Computed values

- Co₂Sc₃Si₂ in Pbcm, #57: r2SCAN scandium 3d density of states at the Fermi energy per eV per scandium atom 0.73, cobalt 3d density of states at the Fermi energy per eV per cobalt atom 0.58, silicon 3p density of states at the Fermi energy per eV per silicon atom 0.26
- Ni₈La₂P in Amm2, #38: r2SCAN electron occupation of the 3p subshell per phosphorus atom 3.8, EF-referenced center of mass of the occupied P 3p partial DOS -4.82 eV
- AgRbI₂ in Cmcm, #63: r2SCAN+rVV10 shifted to the HSE06 gap direct-transition absorption onset at α = 1 × 10⁴ cm⁻¹ 3.18 eV, calculated blueshift of the absorption onset from the bandgap 0.09 eV, direct-transition absorption onset at α = 10 × 10⁴ cm⁻¹ 3.91 eV, α_dir(589 nm) 0.00 per μm, ideal solar conversion efficiency of a 0.5 micron thick PV cell without phonon-assisted absorption 2.9 %
- PaPbTl₂Br₈ in P2/m, #10: r2SCAN+rVV10 electron effective mass m* 16.00 mₑ